Ba2CrNbS6 (space group Fm-3m) by MS1 (remark: not the ground state) => magnetic moment 0.30 μB/atom
FeNiZn2 (space group P4/mmm) by PBEsol => magnetic moment 0.55 μB/atom
GaInFeMn (space group Pmmm, orthorhombic), (010) in-plane biaxial strain of -1% by LDA => magnetic moment 1.41 μB/atom
Zn$_3$Ni$_2$CoZr$_3$ (space group P$\bar{6}$2m, hexagonal) by HSE06 => magnetic moment 0.10 μB/atom